Calculated properties

Crystal; Space group; Functional; Result
α-ZnP2; -; r2SCAN; "⟨q_Bader⟩(Zn) 0.65 e; ⟨q_Bader⟩(P) -0.33 e"
Cr4P3; C2/m; r2SCAN; "⟨q_Bader⟩(Cr) 0.92 e; ⟨q_Bader⟩(P) -1.23 e"
K(NH3)2NH2; C2221, #20; r2SCAN+rVV10; "⟨q_Bader⟩(K) 0.85 e; ⟨q_Bader⟩(N) -1.25 e; ⟨q_Bader⟩(H) 0.36 e"
YSc5As6; C2/m, #12; r2SCAN; "⟨q_Bader⟩(Y) 1.79 e; ⟨q_Bader⟩(Sc) 1.68 e; ⟨q_Bader⟩(As) -1.70 e"